Compound & Space group & System & Theory & Remark & Result \\
\hline
ZrHfS4 & - & isolated sheet & HSE06@PBE & - & computed Eg^dir 2.247 eV \\
CuCaOS & #47 & - & SevenNet-l3i5 (machine-learned potential) & - & lowest optical-branch frequency at the BZ center (negative for an imaginary mode) -162.6 cm^-1 \\
CuInO2 & P3m1 & - & GGA-PBEsol & - & ρ 6.410 g/cm^3; average nearest-neighbor distance ⟨dNN⟩ 2.060 Å; unit cell dimension a 3.430 Å; c-axis lattice parameter 5.349 Å; mean distance d_avg of the 4 nearest atoms from the In site 2.122 Å \\
MoTiN & #119 & -0.8% biaxial strain parallel to (001) & r²SCAN & - & V/N 11.8 A^3/atom \\
Ni4Bi3Sb & P-6m2 & - & GGA-PBEsol & - & unit cell dimension a 4.047 Å; c-axis lattice parameter 10.35 Å; ρ 11.12 g/cm^3; average nearest-neighbor distance ⟨dNN⟩ 2.607 Å \\
SnGe & #186 & - & PW91 & - & V/N 29.7 A^3/atom \\
AlInScN3 & #107 & - & GGA-PBE & - & unit cell dimension a 3.181 Å; c-axis lattice parameter 13.26 Å; ρ 5.664 g/cm^3; average nearest-neighbor distance ⟨dNN⟩ 2.089 Å \\
PbCsBr2I & #38 & -1.5% uniaxial strain parallel to [100] & GGA-PBEsol & - & unit cell dimension a 5.989 Å; unit cell dimension b 11.75 Å; c-axis lattice parameter 12.29 Å; ρ 4.815 g/cm^3; average nearest-neighbor distance ⟨dNN⟩ 3.129 Å; smallest first-neighbour distance of iodine 3.048 Å \\
Ga4In4S3Se5 & #156 & +6.75% shear deformation between [1-100] and [0001] & PBE+D3 & doubtful: the cell's symmetry or starting geometry may have kept it from a lower structure & effective mass of electrons 0.13 m_0 \\
BiSb3Te6 & #160 & +4.5% biaxial strain parallel to (010) & PBE+D3(BJ) & - & c-axis lattice parameter 62.54 Å; ρ 6.534 g/cm^3; average nearest-neighbor distance ⟨dNN⟩ 3.053 Å; smallest first-neighbour distance of bismuth 3.062 Å; maximum first-shell Bi–neighbour separation r_max 3.286 Å \\
NbTaCN & #156 & - & PET-OMat-S (machine-learned potential) & without LO-TO splitting & highest-frequency Γ mode without LO–TO splitting 707 cm^-1 \\
Zr3Mo3Bi2 & R32 & - & optB86b-vdW & doubtful & density of electronic states g(E) within roughly 0.2 eV on either side of the Fermi level 0.629 states/eV per atom \\